| formula | system | method | remark | result |
|---|---|---|---|---|
| F-adsorbed Rh(100) (θ = 3.5 F/nm², initially adsorbate-free surface) | reaction F(g) → F(surface), 1.15 nm² cell | rev-vdW-DF2//r2SCAN+rVV10 | r2SCAN+rVV10 missed its lab check | mean reaction energy (from zero up to this coverage) -4.02 eV |
| interfacial O-vacancy–NH complex at the orthorhombic Hf0.5Zr0.5O2(100)/amorphous SiO2 interface | 0.3 Å into the orthorhombic Hf0.5Zr0.5O2 from interface 1 | DFT-r2SCAN | one site in one model; this method missed its lab check | N-H bond length (charge state 0) 1.022 Å; harmonic N-H stretch wavenumber (charge state 0) 3407 cm-1; anharmonic N-H stretch wavenumber (charge state 0) 3255 cm-1; harmonic N-D stretch wavenumber (charge state 0) 2490 cm-1; anharmonic N-D stretch wavenumber (charge state 0) 2408 cm-1 |
| amorphous In2O3 | metal atom (of those within 4 Å) whose 1s level changes most at interstitial H (charge +1) | HSE06 on r2SCAN geometries | such values missed their lab check, which had only other elements; a learned potential made the glass; some sites aren't minima in HSE06; some sites include a lasting rearrangement of the glass | size of the quadrupole coupling C_Q of ¹¹⁵In (mean over 29 sites where that is In) 221 MHz; size of the quadrupole coupling C_Q of ¹¹⁵In (lowest of 29 sites where that is In) 84 MHz; size of the quadrupole coupling C_Q of ¹¹⁵In (highest of 29 sites where that is In) 329 MHz; scatter (1σ) of the size of the quadrupole coupling C_Q of ¹¹⁵In (over 29 sites where that is In) 58 MHz; size of the quadrupole coupling C_Q of ¹¹⁵In (mean over the 13 sites where it's bonded to 5 O) 237 MHz; size of the quadrupole coupling C_Q of ¹¹⁵In (mean over the 14 sites where it's bonded to 6 O) 203 MHz |
| chlorine substituting for oxygen in amorphous indium zinc oxide with In:Zn = 1:2 | at an O site originally bonded to Zn at 2.02 Å, Zn at 2.04 Å, In at 2.09 Å, In at 2.16 Å | DFT-HSE06 | a learned potential made the glass; not checked against measurements; one site in one model | Fermi level, counted upwards from the conduction band minimum, at which the ion takes two electrons and parts into a neutral O vacancy and a distant ion (charge +1) 0.38 eV |
| intermediate of the gas-phase ligand exchange Ni(CH2CHCH2)Cp + Ga(CH3)3 → Ni(CH3)Cp + Ga(CH2CHCH2)(CH3)2 | singlet, with both the old and the new bonds | r2SCAN-D4//ωB97X-D3(BJ) | not checked against measurements | enthalpy at 298 K relative to the separated reactants 35.4 kJ/mol |
| In-Zn-O in the amorphous phase (In:Zn at. ratio 1:3) | O atom (neighbours Zn at 2.01 Å (which has 4 O), Zn at 2.02 Å (4 O), In at 2.17 Å (5 O), In at 2.36 Å (5 O); 2.58 Å from the defect) at an O vacancy (charge +2; the missing O was bonded to 2 In and 2 Zn; nearest metals In at 2.4 Å, In at 2.5 Å, Zn at 2.5 Å, Zn at 2.9 Å and Zn at 2.9 Å) | HSE06 ΔSCF on r2SCAN geometries | not checked against measurements; a learned potential made the glass; without the cell's charged background, about 0.2 eV higher per unit of positive charge | core-level O 1s binding-energy shift (relative to its element's mean in the defect-free film) 0.56 eV |
| SiO2(101) (α-cristobalite, 4.9 single silanols/nm²) | band of the Si-O stretch of O bonded to Hf and Si (one mode per cell) at the reacting site after the step Hf-O-H* + Ti(OMe)4 → Hf-O-Ti(OMe)3* + MeOH (earlier: HfCl4 binds at O-H and loses Cl as HCl, then H2O replaces the grafted group's Cl with OH, releasing HCl (three times)), 1.6 nm² cell | DFT-PBEsol | the product may have lower forms | mean length of the stretching bonds 1.612 Å |
| amorphous indium gallium zinc oxide with an atomic ratio of In:Ga:Zn = 3:2:1 | Ga atom (bonded to 4 O; 3.63 Å from the defect) at an O vacancy (charge 0; the missing O was bonded to 3 In and 1 Zn; nearest metals In at 1.9 Å, Zn at 1.9 Å, In at 2.1 Å, In at 3.2 Å and Zn at 3.5 Å) | DFT-r2SCAN | not checked against measurements; a learned potential made the glass; it may ionize in a larger cell; with the core hole its sign may differ | initial-state Ga 1s binding-energy shift (relative to its element's mean in the defect-free film) -0.20 eV; initial-state Ga 1s binding-energy shift (relative to the same atom without the defect) 0.02 eV |